{"formula": "HfNb3O8", "sg": "Immm", "xc": "r²SCAN", "a [Å]": 6.056, "lattice parameter b [Å]": 6.815, "unit-cell parameter c [Å]": 6.966, "theoretical density [g/cm3]": 6.761, "nearest-neighbor distance averaged over all atoms [Å]": 2.022, "shortest bond length from O to its first coordination sphere [Å]": 1.958}